Relaxed structures from a DFT study of these cases:
- a Ga dangling bond (backed by three N) with added NH2 near the interface of SiO2 on the polar faces of Al0.25Ga0.75N
- a Ga dangling bond (backed by three N) near the interface of SiO2 on the polar faces of Al0.25Ga0.75N

They can include metastable forms and reference structures, such as a clean host or a free molecule. Learned potentials proposed many of the starting structures, and made any amorphous part.

A periodic cell (Al20Ga59H7N76O73Si33, charge +1, net moment 1 μB), relaxed in HSE06:
268
Lattice="11.4786 0 0 -0.4415 11.4701 0 0.8757 -0.6175 24.9292" pbc="T T T"
N 8.494 7.169 0.493
N 2.303 8.826 0.458
N 4.624 11.049 0.6
N 9.402 4.148 0.694
N 3.295 5.705 0.728
N 0.162 6.435 0.715
N 5.422 7.92 0.695
N 6.239 4.882 0.755
N 1.88 0.402 0.885
N 10.371 1.126 0.943
N 7.222 1.893 0.88
N 1.033 3.383 0.863
N 10.755 9.551 0.853
N 7.782 10.308 0.857
N 4.131 2.684 0.967
Ga 8.027 5.398 1.248
Ga 10.292 7.701 1.232
Ga 4.094 9.287 1.218
Ga 3.745 0.835 1.314
Ga 11.153 4.688 1.342
Ga 1.922 7.021 1.268
Ga 7.218 8.5 1.306
Al 1.052 10.052 1.281
Ga 6.792 0.072 1.353
Ga 9.009 2.384 1.407
Ga 2.786 3.964 1.432
Al 5.018 6.162 1.379
Al 9.486 10.844 1.434
Al 0.591 1.644 1.464
Ga 5.907 3.16 1.505
N 8.03 5.441 3.242
N 10.27 7.71 3.214
N 4.103 9.216 3.225
N 1.099 9.971 3.205
N 6.77 0.078 3.307
N 3.724 0.845 3.294
N 0.624 1.635 3.331
N 11.165 4.682 3.292
N 5.002 6.209 3.282
N 1.969 7.003 3.26
N 7.155 8.473 3.258
N 9.44 10.784 3.311
N 8.968 2.397 3.353
N 5.905 3.196 3.42
N 2.804 3.989 3.37
Ga 1.947 0.316 3.866
Ga 10.317 1.113 3.915
Ga 4.118 2.645 3.942
Ga 1.026 3.429 3.941
Ga 9.384 4.202 3.915
Al 6.316 4.967 3.913
Al 3.258 5.742 3.906
Ga 0.161 6.475 3.866
Ga 8.508 7.212 3.885
Al 5.42 7.979 3.858
Al 2.381 8.748 3.876
Ga 10.777 9.49 3.85
Ga 7.656 10.262 3.905
Ga 4.571 11.009 3.911
Ga 7.205 1.863 3.961
N 1.932 0.328 5.821
N 6.318 4.965 5.814
N 3.227 5.747 5.818
N 0.178 6.445 5.849
N 8.514 7.237 5.843
N 5.41 8.016 5.774
N 2.398 8.727 5.81
N 10.766 9.502 5.804
N 10.307 1.101 5.856
N 7.183 1.83 5.901
N 4.108 2.639 5.892
N 0.988 3.435 5.881
N 9.43 4.206 5.867
N 7.615 10.298 5.868
N 4.591 10.997 5.884
Ga 0.603 1.607 6.441
Ga 8.973 2.388 6.438
Ga 2.776 3.949 6.437
Al 11.169 4.691 6.429
Al 1.918 6.974 6.409
Ga 10.292 7.735 6.442
Al 4.138 9.242 6.434
Ga 1.045 10.017 6.432
Ga 9.422 10.769 6.428
Al 6.76 0.077 6.467
Ga 3.693 0.827 6.46
Ga 5.894 3.179 6.472
Ga 8.071 5.457 6.503
Ga 5.01 6.241 6.484
Ga 7.168 8.498 6.482
N 11.162 4.663 8.319
N 1.919 6.952 8.327
N 6.753 0.098 8.369
N 3.663 0.868 8.432
N 0.629 1.562 8.396
N 8.966 2.375 8.364
N 5.859 3.22 8.436
N 2.803 3.908 8.394
N 10.261 7.761 8.396
N 4.172 9.214 8.355
N 1.051 10.075 8.405
N 9.426 10.755 8.371
N 8.022 5.436 8.462
N 5.055 6.237 8.492
N 7.123 8.47 8.455
Ga 10.286 1.085 8.949
Al 4.121 2.658 8.903
Ga 0.098 6.456 8.912
Ga 2.375 8.758 8.892
Al 1.933 0.35 8.998
Ga 7.199 1.899 9.005
Ga 1.001 3.379 8.956
Ga 9.393 4.155 8.993
Ga 3.275 5.687 8.987
Ga 7.648 10.27 8.981
Ga 4.563 11.018 8.993
Al 6.313 4.942 9.128
Ga 8.499 7.231 9.091
Al 5.418 7.997 9.142
Ga 10.759 9.525 9.052
N 4.09 2.693 10.767
N 0.138 6.476 10.843
N 2.352 8.678 10.836
N 10.273 1.099 10.86
N 0.949 3.299 10.924
N 9.411 4.096 10.91
N 7.677 10.282 10.9
N 1.955 0.365 10.958
N 7.244 1.906 10.957
N 3.195 5.708 11.014
N 8.519 7.235 11.039
N 4.526 11 10.996
N 6.304 4.922 11.101
Al 1.859 6.947 11.128
N 5.332 8.064 11.148
N 10.805 9.568 11.062
Ga 3.762 0.939 11.381
Ga 2.748 3.881 11.408
Ga 6.786 0.104 11.502
Al 0.513 1.519 11.496
Al 9.007 2.36 11.539
Ga 11.155 4.68 11.475
Ga 1.152 10.022 11.523
Ga 9.407 10.818 11.529
Ga 5.834 3.074 11.595
Ga 8.154 5.403 11.659
Ga 10.312 7.733 11.723
Ga 7.211 8.542 11.678
Al 3.931 9.317 11.663
Ga 4.981 6.214 11.81
O 5.094 2.099 13.064
O 2.721 9.699 13.109
O 11.744 1.043 13.159
O 9.327 2.168 13.232
N 2.171 3.567 13.216
O 11.415 5.101 13.241
H 10.553 7.809 13.239
O 6.953 -0.042 13.271
O 8.749 5.257 13.362
O 7.551 8.95 13.434
H 2.065 2.642 13.628
H 1.415 4.192 13.555
O 4.931 6.008 13.634
O 9.106 11.078 13.696
Si 10.316 1.122 13.938
Si 7.514 10.441 14.023
Si 10.113 5.235 14.2
Si 5.254 2.326 14.671
O 3.311 7.707 14.697
Si 3.035 9.288 14.703
O 6.416 3.465 14.828
O 4.406 10.082 14.937
Si 4.151 6.355 15.004
O 3.765 2.75 15.19
O 10.246 4.008 15.234
O 10.136 6.549 15.174
O 2.99 5.231 15.292
O 10.669 1.473 15.475
O 6.946 10.508 15.545
O 5.648 1.049 15.555
O 1.214 3.221 15.799
O 1.899 9.569 15.817
Si 2.746 3.761 15.937
O 7.806 5.601 15.906
Si 5.403 10.951 15.866
Si 11.104 2.943 16.057
Si 7.171 4.099 16.119
Si 8.998 6.679 16.305
O 5.071 6.548 16.358
O 8.689 8.273 16.529
O 10.946 9.682 16.666
O 8.194 3.027 16.758
O 5.993 4.283 17.216
Si 0.994 9.415 17.175
Si 9.502 9.409 17.372
O 4.933 10.622 17.364
O 3.08 3.804 17.477
O 10.654 3.043 17.61
Si 5.635 5.78 17.712
O 8.626 10.749 17.652
O 9.515 6.182 17.754
O 1.103 7.955 17.919
Si 9.097 2.971 18.113
O 1.467 10.557 18.241
O 6.972 6.316 18.5
Si 3.188 4.648 18.834
O 4.449 5.667 18.793
Si 5.4 -0.421 18.926
O 8.9 1.595 18.903
Si 8.475 5.798 18.939
O 9.908 8.925 18.865
Si 8.497 0.043 18.989
O 1.875 5.572 18.99
O 4.524 0.933 19.135
O 8.615 4.185 19.084
O 6.927 -0.056 19.206
Si 1.41 7.094 19.288
Si 1.713 -0.348 19.764
O 4.465 9.761 19.796
O 3.421 3.466 19.89
O 2.127 1.203 19.956
O 2.63 7.847 20.021
Si 3.607 1.875 20.107
Si 9.99 9.854 20.2
O 11.219 10.89 20.18
O 8.944 6.518 20.295
O 11.608 6.901 20.28
O 8.692 10.79 20.29
Si 3.291 9.137 20.73
O 2.169 10.297 20.819
Si 10.222 7.141 21.072
O 10.092 8.733 21.338
O 4.342 1.883 21.536
O 5.807 -0.253 22.107
O 3.652 8.679 22.252
Si 5.254 1.151 22.621
O 10.117 6.468 22.573
O 5.368 4.202 23.232
O 6.155 8.626 23.174
O 11.484 4.278 23.298
O 1.582 7.298 23.25
O 6.436 1.939 23.403
O 10.213 1.914 23.393
O 8.788 4.101 23.397
O 2.767 4.689 23.355
O 7.407 6.25 23.405
O 1.558 0.867 23.526
Ga 6.029 10.362 23.536
O 8.211 -0.57 23.595
O 4.679 6.61 23.555
O 8.738 8.325 23.575
Si 2.715 8.371 23.56
Ga 7.026 3.715 23.732
Ga 1.207 5.561 23.686
Si 8.963 6.74 23.681
O 2.01 9.848 23.701
O 10.344 10.341 23.655
O 4.14 0.629 23.758
Si 10.216 3.457 23.804
Si 6.156 7.225 23.847
Ga 11.288 0.587 23.888
Si 4.215 5.072 23.853
Si 8.87 9.847 24.018
Si 2.724 -0.07 24.055
H 8.056 1.246 24.786
H 1.938 2.745 24.769
H 11.577 9.035 24.764
H 5.106 2.106 24.884

A periodic cell (Al20Ga59H7N76O73Si33), relaxed in HSE06:
268
Lattice="11.4786 0 0 -0.4415 11.4701 0 0.8757 -0.6175 24.9292" pbc="T T T"
N 2.264 8.828 0.442
N 8.455 7.174 0.494
N 4.579 11.043 0.58
N 9.358 4.149 0.67
N 6.201 4.882 0.735
N 3.257 5.706 0.701
N 0.121 6.436 0.686
N 5.386 7.916 0.675
N 0.989 3.381 0.837
N 10.712 9.548 0.834
N 7.735 10.303 0.835
N 1.832 0.397 0.865
N 10.326 1.127 0.924
N 7.175 1.891 0.859
N 4.085 2.683 0.951
Ga 7.986 5.398 1.239
Ga 1.88 7.018 1.249
Ga 10.252 7.698 1.223
Ga 4.053 9.28 1.207
Ga 6.747 0.071 1.335
Ga 3.698 0.833 1.297
Ga 11.11 4.688 1.318
Ga 7.172 8.498 1.303
Al 1.007 10.048 1.27
Al 0.546 1.643 1.447
Ga 8.961 2.384 1.388
Ga 2.74 3.965 1.409
Al 4.976 6.16 1.363
Al 9.44 10.842 1.413
Ga 5.862 3.159 1.488
N 7.977 5.434 3.223
N 1.919 6.994 3.236
N 10.219 7.701 3.197
N 7.098 8.467 3.245
N 4.051 9.205 3.204
N 1.047 9.961 3.186
N 6.714 0.072 3.28
N 3.671 0.837 3.269
N 0.572 1.63 3.308
N 8.912 2.393 3.327
N 2.752 3.985 3.341
N 11.113 4.677 3.263
N 4.95 6.203 3.262
N 9.384 10.776 3.286
N 5.853 3.193 3.398
Ga 10.721 9.483 3.834
Ga 1.894 0.307 3.851
Ga 10.261 1.108 3.89
Ga 7.149 1.855 3.945
Ga 4.064 2.64 3.923
Ga 0.975 3.426 3.921
Ga 9.333 4.196 3.898
Al 6.261 4.962 3.904
Al 3.207 5.732 3.893
Ga 0.112 6.465 3.853
Ga 8.453 7.205 3.871
Al 5.362 7.969 3.857
Al 2.329 8.736 3.865
Ga 7.596 10.258 3.89
Ga 4.515 10.999 3.895
N 1.866 0.31 5.796
N 10.239 1.093 5.82
N 9.372 4.198 5.84
N 6.255 4.959 5.798
N 3.169 5.73 5.796
N 0.125 6.431 5.826
N 8.448 7.224 5.818
N 5.339 8.001 5.77
N 2.339 8.707 5.793
N 10.696 9.488 5.78
N 7.538 10.286 5.843
N 7.119 1.814 5.876
N 4.048 2.63 5.86
N 0.931 3.429 5.851
N 4.524 10.979 5.854
Ga 3.634 0.816 6.437
Ga 0.536 1.601 6.409
Ga 8.907 2.381 6.418
Ga 2.719 3.935 6.437
Al 11.111 4.677 6.42
Al 1.867 6.95 6.408
Ga 10.228 7.712 6.414
Al 4.071 9.234 6.442
Ga 0.983 9.993 6.41
Ga 9.344 10.763 6.394
Al 6.68 0.064 6.461
Ga 5.834 3.169 6.458
Ga 8.01 5.443 6.491
Ga 4.937 6.222 6.498
Ga 7.101 8.483 6.471
N 0.546 1.554 8.343
N 8.896 2.371 8.332
N 11.1 4.647 8.3
N 1.869 6.912 8.32
N 9.322 10.747 8.324
N 6.648 0.083 8.356
N 3.586 0.86 8.378
N 5.809 3.212 8.403
N 2.743 3.881 8.38
N 7.961 5.419 8.441
N 10.186 7.722 8.354
N 7.049 8.45 8.433
N 4.092 9.213 8.362
N 0.971 10.032 8.376
N 4.971 6.212 8.505
Al 1.857 0.338 8.921
Ga 10.209 1.075 8.906
Al 4.074 2.634 8.902
Ga 11.523 6.438 8.906
Ga 2.308 8.711 8.901
Ga 7.133 1.878 8.987
Ga 0.943 3.362 8.959
Ga 9.336 4.142 8.993
Ga 10.638 9.497 8.966
Ga 7.543 10.261 8.966
Al 6.257 4.928 9.125
Ga 3.198 5.631 9.059
Ga 8.427 7.208 9.076
Al 5.34 7.982 9.137
Ga 4.448 11.033 9.053
N 4.108 2.663 10.723
N 1.811 0.319 10.81
N 10.181 1.082 10.808
N 11.545 6.462 10.82
N 7.203 1.874 10.921
N 0.89 3.268 10.902
N 9.365 4.081 10.913
N 2.251 8.645 10.865
N 7.552 10.275 10.88
N 8.447 7.217 11.017
N 10.638 9.529 10.953
N 6.282 4.929 11.089
N 3.103 5.613 11.128
N 5.258 8.043 11.108
N 4.367 11.032 11.05
Al 1.777 6.892 11.242
Ga 0.963 10.004 11.235
Al 0.431 1.484 11.417
Ga 6.65 0.109 11.515
Ga 3.53 0.996 11.538
Al 8.944 2.338 11.518
Ga 5.815 3.075 11.549
Ga 2.673 3.68 11.538
Ga 11.131 4.651 11.48
Ga 9.292 10.81 11.47
Ga 7.128 8.52 11.649
Ga 8.13 5.395 11.688
Ga 10.23 7.711 11.689
Al 3.869 9.289 11.698
Ga 4.928 6.191 11.805
N 2.697 2.204 12.908
O 11.659 0.944 13.061
O 9.282 2.147 13.215
O 5.419 2.266 13.162
O 11.517 5.146 13.196
H 10.522 7.858 13.192
O 2.976 9.392 13.237
O 6.886 -0.117 13.273
H 1.837 1.926 13.377
O 8.858 5.337 13.363
O 7.527 8.902 13.401
O 5.03 6.16 13.635
H 3.364 2.371 13.65
O 9.055 11.052 13.659
Si 10.278 1.09 13.892
Si 7.49 10.39 13.993
Si 10.243 5.276 14.18
Si 5.535 2.433 14.749
Si 3.202 9.276 14.846
O 6.642 3.598 14.946
Si 4.347 6.346 15.081
O 4.363 10.349 15.099
O 10.387 4.023 15.196
O 3.133 5.24 15.198
O 10.293 6.566 15.2
O 3.639 7.779 15.187
O 4.022 2.809 15.267
O 10.741 1.473 15.397
O 7.006 10.458 15.54
O 1.381 3.166 15.642
O 5.954 1.168 15.652
O 1.926 9.551 15.824
Si 2.875 3.788 15.864
Si 5.534 11.052 15.938
Si 11.267 2.927 15.955
O 8.03 5.58 16.049
Si 7.414 4.08 16.264
O 5.338 6.316 16.392
Si 9.194 6.695 16.365
O 8.802 8.274 16.566
O 10.999 9.744 16.735
O 8.447 2.967 16.801
Si 1.058 9.442 17.191
O 3.107 3.904 17.427
O 6.287 4.164 17.434
Si 9.561 9.428 17.427
O 10.912 3.005 17.546
O 5.173 10.706 17.464
O 8.642 10.737 17.728
Si 5.848 5.673 17.81
O 9.736 6.257 17.827
O 1.145 7.997 17.973
Si 9.383 2.941 18.128
O 1.565 10.587 18.244
O 7.164 6.265 18.601
Si 3.285 4.687 18.807
O 4.601 5.636 18.826
O 9.965 8.928 18.918
Si 5.552 -0.344 19.015
O 9.182 1.587 18.962
O 2.005 5.642 19.014
Si 8.695 5.786 18.98
Si 8.619 0.084 19.076
O 8.925 4.178 19.084
O 4.601 0.964 19.181
Si 1.517 7.147 19.325
O 7.05 0.119 19.357
Si 1.798 -0.315 19.756
O 3.48 3.488 19.848
O 2.168 1.247 19.927
O 4.612 9.813 19.853
O 2.746 7.925 20.018
Si 3.648 1.909 20.106
Si 10.087 9.852 20.248
O 11.317 10.884 20.194
O 9.108 6.489 20.363
O 11.754 6.919 20.366
O 8.791 10.789 20.368
Si 3.399 9.205 20.75
O 2.29 10.377 20.818
Si 10.358 7.148 21.142
O 10.22 8.739 21.389
O 4.323 1.926 21.564
O 5.774 -0.237 22.11
O 3.678 8.727 22.287
Si 5.224 1.164 22.634
O 10.194 6.49 22.652
O 5.347 4.21 23.207
O 1.589 7.292 23.213
O 6.165 8.624 23.153
O 11.475 4.245 23.284
O 2.742 4.697 23.325
O 6.408 1.944 23.418
O 10.167 1.911 23.371
O 8.763 4.107 23.364
O 7.406 6.256 23.389
O 1.518 0.868 23.503
O 4.667 6.612 23.529
O 8.729 8.33 23.54
Ga 5.989 10.354 23.53
O 8.171 -0.568 23.577
Si 2.695 8.383 23.55
O 10.303 10.351 23.647
Ga 7.002 3.726 23.72
Ga 1.175 5.561 23.662
Si 8.96 6.751 23.683
O 1.958 9.847 23.675
O 4.098 0.626 23.752
Si 10.184 3.455 23.783
Si 4.189 5.077 23.828
Si 6.144 7.223 23.827
Ga 11.249 0.593 23.875
Si 2.679 -0.073 24.037
Si 8.83 9.849 23.999
H 1.891 2.74 24.743
H 11.537 9.03 24.744
H 8.005 1.245 24.765
H 5.065 2.11 24.87

A periodic cell (Al20Ga59H7N76O73Si33), relaxed in HSE06:
268
Lattice="11.4786 0 0 -0.4415 11.4701 0 0.8757 -0.6175 24.9292" pbc="T T T"
N 8.493 7.179 0.494
N 2.303 8.832 0.457
N 4.628 11.056 0.59
N 9.403 4.154 0.684
N 6.242 4.889 0.747
N 3.302 5.711 0.717
N 0.165 6.438 0.709
N 5.425 7.931 0.689
N 10.755 9.555 0.849
N 1.881 0.404 0.889
N 10.374 1.13 0.934
N 7.223 1.899 0.873
N 1.039 3.386 0.854
N 7.783 10.321 0.85
N 4.138 2.688 0.959
Ga 10.295 7.705 1.236
Ga 4.098 9.295 1.223
Ga 3.752 0.84 1.313
Ga 11.157 4.691 1.337
Ga 8.03 5.405 1.251
Ga 1.927 7.024 1.267
Ga 7.22 8.512 1.312
Al 1.052 10.053 1.287
Ga 6.792 0.08 1.357
Ga 9.011 2.388 1.404
Ga 2.794 3.967 1.424
Al 5.024 6.171 1.377
Al 9.488 10.849 1.436
Al 0.594 1.649 1.465
Ga 5.912 3.167 1.507
N 8.034 5.444 3.237
N 1.981 7 3.25
N 10.276 7.711 3.211
N 4.115 9.216 3.224
N 1.109 9.965 3.201
N 6.78 0.078 3.305
N 3.74 0.843 3.284
N 0.633 1.635 3.324
N 8.974 2.397 3.343
N 11.172 4.683 3.279
N 5.014 6.211 3.277
N 7.164 8.477 3.257
N 9.448 10.784 3.305
N 5.916 3.198 3.416
N 2.818 3.988 3.357
Ga 1.963 0.313 3.86
Ga 10.324 1.114 3.915
Ga 4.13 2.641 3.945
Ga 1.038 3.432 3.933
Ga 9.39 4.202 3.911
Al 6.324 4.967 3.925
Al 3.272 5.739 3.904
Ga 0.171 6.475 3.863
Ga 8.514 7.214 3.892
Al 5.432 7.977 3.871
Al 2.393 8.743 3.88
Ga 10.785 9.491 3.857
Ga 7.667 10.265 3.917
Ga 4.583 11.009 3.923
Ga 7.213 1.862 3.968
N 1.959 0.317 5.798
N 10.32 1.101 5.844
N 6.328 4.957 5.823
N 3.247 5.739 5.805
N 0.196 6.444 5.832
N 8.523 7.235 5.843
N 5.432 8.006 5.784
N 2.42 8.713 5.805
N 10.78 9.501 5.802
N 7.195 1.821 5.901
N 4.125 2.627 5.885
N 1.004 3.438 5.86
N 9.435 4.205 5.85
N 7.635 10.295 5.872
N 4.613 10.989 5.89
Ga 0.63 1.6 6.416
Ga 8.985 2.387 6.439
Ga 2.796 3.942 6.439
Al 11.176 4.69 6.415
Al 1.939 6.956 6.414
Ga 10.306 7.728 6.439
Al 4.158 9.232 6.446
Ga 1.07 10.011 6.428
Ga 9.44 10.773 6.446
Al 6.783 0.068 6.491
Ga 3.709 0.817 6.477
Ga 5.907 3.168 6.492
Ga 8.083 5.453 6.515
Ga 5.017 6.231 6.51
Ga 7.187 8.501 6.51
N 0.678 1.551 8.335
N 11.155 4.666 8.284
N 1.947 6.913 8.323
N 6.791 0.078 8.39
N 3.689 0.846 8.442
N 8.979 2.375 8.351
N 2.83 3.887 8.374
N 10.277 7.746 8.379
N 4.201 9.197 8.357
N 1.091 10.057 8.382
N 9.464 10.767 8.382
N 5.878 3.2 8.451
N 8.031 5.434 8.469
N 5.06 6.22 8.517
N 7.152 8.482 8.481
Ga 10.353 1.126 8.934
Al 4.131 2.643 8.929
Ga 1.006 3.374 8.924
Ga 0.117 6.441 8.906
Ga 2.4 8.723 8.887
Al 1.943 0.336 9.014
Ga 7.229 1.88 9.034
Ga 9.407 4.146 9.004
Ga 3.283 5.632 9.048
Ga 10.801 9.506 9.023
Ga 4.597 10.997 9.013
Al 6.328 4.927 9.145
Ga 8.52 7.227 9.109
Ga 7.703 10.278 9.051
Al 5.445 7.983 9.162
N 10.391 1.203 10.808
N 4.099 2.658 10.785
N 0.914 3.329 10.802
N 0.149 6.472 10.831
N 2.394 8.61 10.809
N 9.405 4.087 10.923
N 1.979 0.316 10.962
N 7.277 1.878 10.983
N 10.874 9.519 10.988
N 7.808 10.312 10.99
N 4.574 10.96 11.014
N 6.317 4.903 11.108
N 3.185 5.603 11.109
N 8.537 7.232 11.054
Al 1.878 6.887 11.157
N 5.372 8.04 11.15
Ga 3.778 0.89 11.351
Ga 11.177 4.664 11.436
Al 9.062 2.326 11.549
Ga 2.645 3.706 11.532
Ga 1.194 9.97 11.536
Ga 9.645 10.913 11.46
Ga 6.851 0.084 11.585
Ga 5.848 3.05 11.595
Al 3.957 9.265 11.629
Al 0.642 1.546 11.702
Ga 8.164 5.395 11.664
Ga 10.342 7.735 11.698
Ga 7.263 8.558 11.737
Ga 4.988 6.18 11.822
O 11.31 0.281 12.972
N 1.859 2.554 12.978
O 5.164 2.102 13.089
O 2.604 9.599 13.064
O 9.319 1.947 13.235
O 11.433 5.037 13.211
H 10.577 7.834 13.218
O 6.868 -0.131 13.355
O 8.752 5.247 13.369
H 1.264 3.203 13.495
O 7.436 8.883 13.527
H 2.43 2.124 13.698
O 4.998 6.06 13.656
Si 10.17 0.84 14.043
Si 10.143 5.204 14.164
Si 7.333 10.337 14.219
O 8.83 11.001 14.409
Si 5.285 2.393 14.677
Si 2.932 9.353 14.683
O 6.449 3.527 14.809
O 3.555 7.882 14.777
O 4.016 10.504 14.892
Si 4.241 6.437 15.023
O 3.793 2.881 15.127
O 10.214 3.959 15.19
O 10.183 6.509 15.162
O 10.926 1.462 15.334
O 3.013 5.371 15.264
O 5.675 1.174 15.659
O 1.242 3.365 15.735
O 6.55 10.299 15.65
O 1.763 9.465 15.784
Si 2.771 3.889 15.871
O 7.84 5.589 15.925
Si 5.144 11.051 15.905
Si 11.165 2.942 15.967
Si 7.206 4.093 16.118
Si 9.036 6.662 16.278
O 5.138 6.533 16.402
O 8.668 8.246 16.467
O 8.22 2.99 16.715
O 10.89 9.692 16.674
O 6.046 4.252 17.242
Si 0.927 9.403 17.176
Si 9.435 9.397 17.322
O 3.109 3.873 17.419
O 4.606 10.686 17.376
O 10.694 2.961 17.527
O 8.551 10.733 17.573
Si 5.676 5.744 17.744
O 9.556 6.206 17.744
Si 9.144 2.927 18.05
O 1.047 7.965 17.954
O 1.421 10.562 18.223
O 7.012 6.274 18.535
Si 3.184 4.659 18.809
O 4.482 5.632 18.824
O 9.802 8.903 18.826
Si 5.294 -0.388 18.919
Si 8.429 0.028 18.906
O 8.896 1.563 18.854
Si 8.529 5.767 18.919
O 8.701 4.153 19.025
O 1.875 5.59 18.968
O 6.849 -0.052 19.052
O 4.479 0.983 19.201
Si 1.404 7.099 19.297
Si 1.639 -0.366 19.751
O 4.421 9.805 19.832
O 3.323 3.465 19.871
O 2.06 1.179 19.989
O 2.646 7.833 20.013
Si 3.524 1.89 20.148
O 11.131 10.873 20.127
Si 9.898 9.837 20.152
O 8.588 10.763 20.223
O 8.984 6.45 20.299
O 11.625 6.914 20.319
Si 3.249 9.143 20.735
O 2.074 10.252 20.807
Si 10.22 7.136 21.079
O 10.026 8.729 21.301
O 4.253 1.914 21.585
O 5.804 -0.214 22.088
O 3.631 8.703 22.256
Si 5.223 1.173 22.62
O 10.123 6.49 22.591
O 5.378 4.24 23.206
O 1.581 7.302 23.25
O 6.148 8.645 23.164
O 11.482 4.285 23.286
O 2.772 4.702 23.346
O 10.221 1.921 23.38
O 6.406 1.963 23.396
O 8.786 4.1 23.383
O 7.407 6.268 23.402
O 1.562 0.87 23.523
Ga 6.022 10.385 23.52
O 8.208 -0.557 23.58
O 4.675 6.633 23.552
O 8.729 8.341 23.574
Si 2.708 8.377 23.569
O 10.339 10.351 23.637
Ga 7.023 3.732 23.729
Ga 1.207 5.565 23.685
Si 8.96 6.759 23.689
O 1.99 9.849 23.707
O 4.142 0.607 23.767
Si 10.215 3.464 23.796
Si 4.219 5.09 23.845
Si 6.155 7.245 23.842
Ga 11.29 0.592 23.886
Si 8.866 9.863 24.014
Si 2.718 -0.073 24.064
H 8.058 1.25 24.779
H 1.943 2.744 24.76
H 11.58 9.037 24.76
H 5.126 2.109 24.877
